DFT-PBEsol run on KMg2F5 (space group Immm) finished: cell volume per atom = 11.6 Å³ per atom
HSE06+D3(BJ) run on C18H8B2N4O4 (space group P-1), external pressure of 1 GPa finished: electron effective mass m* = 2.35 m_0
DFT-PBEsol run on Zn3SnCd6S2Te8 (space group P1) finished: formation energy per atom = -0.37 eV atom⁻¹
DFT-r2SCAN run on InB4P3Sb2 (space group R3m) (remark: doubtful: it includes the strain energy of another functional's geometry) finished: formation energy per atom = 0.12 eV atom⁻¹